Computed values

At the optB88-vdW//rev-vdW-DF2 level, the reaction H2* + Cl* → HCl* + H* on Mo/N-terminated β-Mo2N(001) (remark: the same calculation in rev-vdW-DF2 missed its lab check) shows an activation barrier from the separately adsorbed reactants of 1.72 eV.

According to rev-vdW-DF2, a subsurface C interstitial in RhAl(110) (Al/Rh termination) (1.3 C atoms/nm², most stable site 2.15 to 4.3 Å deep) has a vibrational frequency of C in the fixed host (lowest of three modes) of 522 cm⁻¹, a vibrational frequency of C in the fixed host (middle of three modes) of 540 cm⁻¹ and a vibrational frequency of C in the fixed host (highest of three modes) of 793 cm⁻¹.

According to r2SCAN, a Ga atom (with a share of the trapped electrons; neighbours O at 1.88, 1.92 and 2.06 Å; nearest metal Ga at 2.61 Å; 1.63 Å from the defect) at an O vacancy (charge 0; the missing O was bonded to 3 Ga; nearest metals Ga at 1.6 Å, Ga at 1.8 Å, Ga at 2.4 Å, Zn at 2.7 Å and Ga at 3.5 Å) in amorphous InGaZnO_x (In/Ga/Zn molar ratio 1/2/1) (remark: a learned potential made the glass) has a gain of s electrons in the atom's sphere (relative to the same atom without the defect) of 0.19.

According to r2SCAN+rVV10, a shorted capacitor of polar (Pca21) Hf0.5Zr0.5O2 (001) on W(110) and under Mo(110) (8 cation planes thick, ordered alloy, bcc W and bcc Mo strained to fit the film, abrupt single-domain model, polarization counted from cubic fluorite, polarized away from the top interface, planes counted from the interface that the polarization points away from) (remark: not checked against measurements) has a mean cation Bader charge in cation plane 1 of 2.45 e, a mean cation Bader charge in cation plane 2 of 2.67 e, a mean cation Bader charge in cation plane 3 of 2.67 e, a mean cation Bader charge in cation plane 4 of 2.67 e, a mean cation Bader charge in cation plane 5 of 2.67 e and a mean cation Bader charge in cation plane 6 of 2.67 e.

According to r2SCAN+rVV10, AlN (wurtzite, P6_3mc) ((0001) film at -2% biaxial strain, single domain) (remark: not checked against measurements) has an elastic constant C11 of 448 GPa, an elastic constant C12 of 172 GPa, an elastic constant C13 of 110 GPa, an elastic constant C33 of 444 GPa and an elastic constant C44 of 114 GPa.

According to r2SCAN, Au on Al's site in Al (Fm-3m) (remark: the same calculation in PBEsol missed its lab check) has a relaxation volume of 0.4 Å³, a slope of the formation energy with tensile biaxial strain in the (111) plane of -3 meV/% and a slope of the formation energy with tensile strain under uniaxial stress along [100] of -1 meV/%.

According to r2SCAN+rVV10, a single Mo atom on unsupported pristine trigonal-prismatic (1H) monolayer WSe2 at 2% equibiaxial tensile strain (at the transition state for passing through) (remark: the top is a crossing of two electronic states) has a distance from the sheet's mid-plane of 2.16 Å, a Bader charge of Mo of 0.67 e, a Hirshfeld moment of Mo of 2.29 μB, a net spin moment of 4 μB, a shortest Mo-Se distance of 2.37 Å and a shortest Mo-W distance of 2.44 Å.

According to HSE06 (relaxed in HSE06), V_O in a-In-Zn-O (In:Zn = 1:5) (150-atom sample no. 6) (remark: a learned potential made the glass; not checked against measurements) has a long-range migration barrier from the deepest site (charge +2) of 1.15 eV.

At the r2SCAN+rVV10 level, an m-Hf0.5Zr0.5O2 (-101) slab in vacuum (P21/c, 8 cation layers) (Hf and Zr in alternate planes, with 1 × (O added as a peroxide) on each face per 35 Å² cell) (remark: the same calculation in HSE06 missed its lab check; the k-mesh can miss a band edge) shows an ionisation energy (from the bulk band edge, face with the higher vacuum level) of 8.28 eV and an ionisation energy (from the bulk band edge, face with the lower vacuum level) of 7.11 eV.

At the r2SCAN level, a Ga atom (bonded to 5 O; 3.61 Å from the defect) at an O vacancy (charge +2; the missing O was bonded to 1 Ga and 2 Zn; nearest metals Zn at 2.2 Å, Zn at 2.4 Å, Ga at 2.5 Å, Ga at 2.7 Å and Ga at 2.7 Å) in amorphous InGaZnO4 generated with a cooling rate of 270 K/ps (remark: not checked against measurements; a learned potential made the glass; includes a lasting rearrangement of the glass; without the cell's charged background, about 0.2 eV higher per unit of positive charge; with the core hole its sign may differ) shows an initial-state Ga 1s binding-energy shift (relative to its element's mean in the defect-free film) of 0.07 eV and an initial-state Ga 1s binding-energy shift (relative to the same atom without the defect) of 0.16 eV.

At the r2SCAN+rVV10//rev-vdW-DF2 level, the reaction Al(N(CH3)2)3* + TiBr4* → Al(N(CH3)2)3Br* + TiBr3* on Al-terminated γ-TiAl(110) (remark: this method puts whole depositions too far uphill; the energy of spin polarization is rev-vdW-DF2's; the slab's lower magnetic state isn't used) shows a reaction energy (each species adsorbed separately) of 0.32 eV.

According to PBE0-D3(BJ), gaseous cyclo[C(CH2)CHCHCHCH] has a dipole moment of 0.60 D, a HOMO energy of -6.39 eV, a calculated HOMO-LUMO gap of 4.45 eV, a zero-point energy of 258.3 kJ/mol and a standard entropy at 298 K of 292 J/(mol K).